Simulation summary

With r²SCAN, we obtain for Rh2MnSi [#123] a net spin moment of 1.23 μB per atom.